Calculated properties

Formula, Symmetry, System, Theory, Remark, Result
h-BN, P6_3/mmc, "defect pair of a substitutional Al impurity at the B site and a substitutional Si impurity at the B site, charge 0, S = 1/2, close to C1 site symmetry, experimental lattice parameters", PBEsol on HSE06 geometries, -, total spin population on the Al atoms 0.00 electrons; total spin population on the B atoms 0.13 electrons; total spin population on the N atoms 0.31 electrons; total spin population on the Si atoms 0.55 electrons
amorphous InGaZnO_x (In/Ga/Zn molar ratio 2/1/3), -, "In atom (with a share of the trapped electrons; neighbours O at 2.16, 2.18, 2.23 and 2.39 Å; nearest metal Zn at 2.67 Å; 2.56 Å from the defect) at an O vacancy holding one H (charge -1; as H on metal; the missing O was bonded to 3 In; nearest metals In at 2.1 Å, In at 2.6 Å, In at 2.6 Å, Ga at 2.6 Å and Ga at 3.1 Å)", HSE06 on r2SCAN geometries, "such values missed their lab check, which had only other elements; a learned potential made the glass; the structure isn't a minimum in HSE06; it may ionize in a larger cell; metals trap two of the electrons, and in HSE06 such forms are almost never as stable as charge +1", ¹¹⁵In NQCC (C_Q) -335 MHz; η (EFG) 0.35
gas-phase ligand-exchange reaction RuCl2(CO)3 + SiH3N(CH3)2 → Ru(N(CH3)2)Cl(CO)3 + SiH3Cl, -, -, CCSD(T)//ωB97X-D3(BJ), not checked against measurements, enthalpy of reaction at 298 K -22.0 kJ mol⁻¹
InP, -, "defect pair of a P-on-In antisite and a substitutional Sn impurity at the In site, charge +1, Cs symmetry, local vibrational mode: the 8th highest of 11, mostly of atoms other than the defect's P, in a phonon gap", DFT (r2SCAN), "its lab check passed, but had no case like this", ω_harm 266 cm⁻¹